formula  symmetry  system  functional  remark  result  measured
Ni1 Ta1  P4/mmm  using the TaPt cell parameters  WC  -  average DOS within approximately ±0.2 eV of the Fermi level 1.007 states/eV per atom; Fermi velocity averaged over the Fermi surface 3.889 10⁵ m/s; largest single-site spin moment (m_max) 0.000 Bohr magnetons  -
A-lanthanum oxide  -  -  DD-RSH-CAM+SOC  -  computed Eg 6.4 eV  band gap = 6.0 eV
As1 In3 S3  Cm  +1.5% uniaxial strain parallel to [001]  PBEsol  -  volume per atom 28 A^3/atom  -
C3 Nb3 Ta2 Ti1  R3  -  r2SCAN+SOC  -  volume per atom 14 A^3/atom  -
Al2 As1 Ga1 P2  P3m1  -  HSE06  -  computed Eg 2.1 eV  -
Cu1 Li1 O4 Sr2  P4/mmm  -  PET-OMat-S+D3(BJ) (machine-learned potential)  -  lowest optical phonon frequency at Γ (imaginary shown as negative) 115.2 cm⁻¹; Tr(κL)/3 at room temperature 6.855 W/m·K; lattice contribution to the thermal conductivity normal to the c axis at room temperature 6.176 W/m·K; κL,c(300 K) 8.213 W/m·K; average lattice thermal conductivity of the isotopically pure crystal at room temperature 6.923 W/m·K  -
Al1 Ga1 Li2 Se4  I4̄  -  SOGGA11  doubtful: it includes the strain energy of another functional's geometry  E_f -0.9 eV per atom  -
Ge2 Nb1 Sc2 Ta1  P4̄m2  -  PBEsol  -  lowest optical phonon frequency at Γ (imaginary shown as negative) 123.8 cm⁻¹  -
TiMo2NbC4  Pmm2  -  MACE-MPA-0 (machine-learned potential)  without LO-TO splitting  maximum zone-center phonon frequency (no LO-TO splitting) 614 cm⁻¹  -
Cs2SN2  R-3m  -  SCAN  -  E_f -0.8 eV per atom  -
Br4 Cd1 H4 Hg3  P1  -  r2SCAN  -  average ε∞ 3.498; polarization-averaged long-wavelength refractive index 1.870  -
C5 Si3 Ti2  P3m1  -  PET-MAD-S 1.6 (machine-learned potential)  -  volume per atom 11 A^3/atom  -